DFT results

Task: estimate the B2GP-PLYP-D3(BJ)//ωB97X-D3(BJ) result for the gas-phase dissociative ionization e⁻ + SiH(NMe2) → Si(NMe2) + H⁺ + 2 e⁻ (remark: not checked against measurements).
Answer: thermodynamic threshold (T = 0 K) 16.70 eV

Task: estimate the RPBE//rev-vdW-DF2 result for the reaction Ru(cymene)(tmm)* → Ru(cyclo[C(CH(CH3)2)CHCHC(CH2)CHCH])(tmm)* + H* on Ru(0001) precovered with 10.1 H per nm² (1.59 nm² cell, cymene: p-cymene, tmm: trimethylenemethane) (remark: the search may have missed a lower arrangement of the layer; the reactant is unbound in this method, so this means little).
Answer: energy barrier for the surface reaction from the adsorbed initial state 0.24 eV

Q: What does r²SCAN + SOC give for La3Ru8B6 in Fmmm (structure optimized with r2SCAN, axes chosen so that c > b > a)?
A: The areal ballistic conductance for transport normal to the (001) plane is 0.369 ×10¹⁵ S/m², the areal ballistic conductance for transport normal to the (100) plane is 0.549 ×10¹⁵ S/m², the areal ballistic conductance for transport normal to the (010) plane is 0.366 ×10¹⁵ S/m², the areal ballistic conductance for transport normal to the (110) plane is 0.528 ×10¹⁵ S/m², the areal ballistic conductance for transport normal to the (101) plane is 0.542 ×10¹⁵ S/m² and the areal ballistic conductance for transport normal to the (011) plane is 0.397 ×10¹⁵ S/m².

Task: estimate the r²SCAN on r²SCAN+rVV10 geometries result for a surface Ga atom (bonded to 4 O, and to N of the adsorbate; 0.9 Å below the adsorbate-free surface's top heavy atom) beside intact adsorbed SiH(NMe2)3 on amorphous InGaZnO4 with 6.9 OH per nm² (coverage 0.86 per nm²) (remark: one small patch, and a learned potential made the glass; the surface is metastable, as it has a lower form; at best metastable, as a reacted form is lower).
Answer: Q_Bader of Ga (ground state) 1.90 e and Bader charge on core-ionised Ga, counting the hole's positive charge 2.27 e

Task: estimate the r²SCAN+rVV10//rev-vdW-DF2 result for the HI adsorbate on the Al/Co-terminated CoAl(110) facet (remark: the same calculation in rev-vdW-DF2 missed its lab check; the slab's lower magnetic state isn't used).
Answer: adsorption energy E_ads (negative = bound) -0.77 eV

Q: What does B2GP-PLYP-D3(BJ)//ωB97X-D3(BJ) give for electron-attachment-induced OH loss from gas-phase IrF2(OH) giving IrF2⁻ (remark: not checked against measurements)?
A: The thermodynamic threshold (T = 0 K) is -0.12 eV.

Q: What does transition-state theory on optB88-vdW//r²SCAN+rVV10 give for tricarbonyl(cycloheptatriene)molybdenum adsorbed on bare Cu(111) surface (in-plane cell area 0.88 nm²) (remark: not checked against measurements; the adsorbed molecule has a nearly broken bond)?
A: The Arrhenius E_des for intact molecular desorption at 250 °C is 0.85 eV, the log10 of the rate coefficient for molecular desorption in s⁻¹ at 150 °C is 8.3, the log10 of the rate coefficient for molecular desorption in s⁻¹ at 250 °C is 10.3, the log10 of the rate coefficient for molecular desorption in s⁻¹ at 350 °C is 11.6 and the log10 of the rate coefficient for molecular desorption in s⁻¹ at 450 °C is 12.5.

Task: estimate the HSE06 result for Al0.67Sc0.33N (wurtzite), Ga content 50% of cation sites (cell and ions relaxed to zero stress, single Ga24Sc16Al8N48 SQS cell) (remark: the same calculation in r2SCAN+rVV10 missed its lab check).
Answer: squared thickness-mode coupling factor k_t² 11.1 %

Task: estimate the r²SCAN-D4//ωB97X-D3(BJ) result for the gas-phase oxidative addition Pt(acac)2 + NH3 → PtH(acac)2(NH2) (acac: acetylacetonate) (remark: the same calculation in ωB97M-V missed its lab check on transition metals' reaction enthalpies; a species has a lower, rearranged form).
Answer: enthalpy of reaction at 298 K 65.5 kJ mol⁻¹

Q: What does r²SCAN+rVV10 give for a surface N atom (bonded to H, N and Si; donating an H bond to N; 1.6 Å below the adsorbate-free surface's top heavy atom) beside reacted F2 (split into 2 × F (on Si)) on amorphous Si3N4 with NH2 and NH surface densities of 4.3 and 4.3 nm⁻², respectively (surface concentration Γ = 0.86 nm⁻²) (remark: one small patch, and a learned potential made the glass; the surface is metastable, as it has a lower form; other products may be lower)?
A: The N–H bond length is 1.02 angstrom, the bonded N–N distance is 1.43 angstrom, the N–Si bond length is 1.68 angstrom and the donated H-bond length (H···N) is 1.98 angstrom.

Q: What does rev-vdW-DF2 give for PF3 adsorbed on Rh(111) precovered with 3.0 PF3 per nm² (1.01 nm² cell) (remark: this method missed its lab check on clean surfaces)?
A: The adsorption energy E_ads (negative = bound) is -1.91 eV and the ΔE_ads relative to the clean surface (positive = weaker adsorption) is -0.10 eV.

Task: estimate the PBE0-D3(BJ)//ωB97X-D3(BJ) result for electron-attachment-induced CO loss from gas-phase Co(CO)(NO)(PH3) giving Co(NO)(PH3)⁻ (remark: not checked against measurements).
Answer: thermodynamic threshold (T = 0 K) 1.01 eV

Task: estimate the PBE0-D3(BJ) result for the gas-phase reaction GaCl2(NH2) → GaCl(NH2) + Cl.
Answer: reactant Ga-Cl distance to the leaving group 2.115 angstrom, total Mayer-Wiberg bond order to the leaving ligand 0.97, reciprocal of the compliance constant of the bond that breaks 256 N/m, Q_Bader(L), L = leaving ligand, reactant geometry -0.58 e and electronic dissociation energy to unrelaxed fragments 428 kJ mol⁻¹

Task: estimate the ωB97M-V//ωB97X-D3(BJ) result for the gas-phase reaction SiCl(CH3)3 + Si(OH)2(OSiH3)2 → Si(CH3)3(OSi(OH)(OSiH3)2) + HCl (second reactant: a molecular model of a geminal silanol; surface modeled: silica) (remark: not checked against measurements).
Answer: activation enthalpy ΔH‡ at 298 K for the singlet pathway from isolated reactants 93.0 kJ mol⁻¹

Task: estimate the DD-PBE0 result for the O-site N dopant in amorphous InGaZnO (In/Ga/Zn = 2/1/1) (at an O site with original bond lengths of 1.83 and 1.84 Å (Ga–O) and 2.03 Å (Zn–O)) (remark: a learned potential made the glass; not checked against measurements, and a related check on crystals missed; a single hole may be bound too weakly; one site in one model).
Answer: effective correlation energy U -0.21 eV

Q: What does r2SCAN give for an O atom (bonded to 3 Ga; 2.04 Å from the defect) at interstitial H (charge -1; as a hydroxyl; nearest metals Ga at 2.5 Å, Ga at 2.5 Å, Ga at 2.6 Å, Ga at 2.7 Å and Ga at 2.7 Å) in amorphous Ga2O3 (remark: such values missed their lab check; a learned potential made the glass; metals trap two of the electrons, and in HSE06 such forms are almost never as stable as charge +1; includes a lasting rearrangement of the glass)?
A: The C_Q (e²qQ/h) of ¹⁷O is 5.45 MHz and the EFG asymmetry parameter η is 0.39.